At the DFT (PBEsol) level, Pd$_3$Ni$_3$CuAu$_2$In$_3$ [P-1] (remark: doubtful: the average over energy may be far from the value at the Fermi level itself, and can even change the other way) shows a D(E) averaged from about 0.4 eV below to about 0.4 eV above E$_F$ of 0.411 states/eV per atom.
According to DFT-LDA, Mg$_2$Cd$_3$S$_4$Se [R3m] has a cell volume per atom of 24.3 Å³/atom.